Simulation summary

Q: What does RPBE//r²SCAN+rVV10 give for the reaction S (adatom) + As (top layer) → S (top layer) + As (adatom) (incorporation of an adatom) on clean Si(001)-(2×1) surface with As as the topmost atomic layer (surface cell area 2.36 nm²) (remark: not checked against measurements; includes a rearrangement of the surface)?
A: The E_inc (negative = favorable) is 0.55 eV.

Q: What does RPBE//r²SCAN+rVV10 give for the reaction Pb (adatom) + As (top layer) → Pb (top layer) + As (adatom) (incorporation of an adatom) on clean Si(001)-2×1, with its top layer of As (2.36 nm² cell) (remark: not checked against measurements)?
A: The E_inc (negative = favorable) is 1.10 eV.